Calculated properties

H4Hg2N2BrCl (Pmm2), +2.4% biaxial strain in the (001) plane
functional: HSE06
longest H–neighbour distance in the first coordination sphere: 1.024 Å
εzz (z normal to the (001) plane): -2.705 %

C16H6S6 (C2/c), at 2 GPa
functional: r²SCAN+D3(BJ)
longest H–neighbour distance in the first coordination sphere: 1.081 Å
ΔV/V: -9.621 %

CH8N4O4S (P-1)
functional: r²SCAN+D3(BJ)
longest H–neighbour distance in the first coordination sphere: 1.052 Å

Sn4H8N2S2 (C2/c), -1% biaxial strain in the (001) plane
functional: r²SCAN+rVV10
longest H–neighbour distance in the first coordination sphere: 1.720 Å
εzz (z normal to the (001) plane): 0.391 %

C8H6I4 (P-1)
functional: r²SCAN+D3(BJ)
longest H–neighbour distance in the first coordination sphere: 1.085 Å

C9H8BrNO2 (P-1), at 4 GPa
functional: HSE06+D3
longest H–neighbour distance in the first coordination sphere: 1.087 Å
ΔV/V: -17.64 %

C6H8N10O10 (P-1), +1.6% biaxial strain in the (010) plane
functional: HSE06+D3
longest H–neighbour distance in the first coordination sphere: 1.028 Å
εzz (z normal to the (010) plane): -1.233 %

C18H8N4O2 (C2/m), at 1 GPa
functional: r²SCAN+D3(BJ)
longest H–neighbour distance in the first coordination sphere: 1.084 Å
ΔV/V: -5.097 %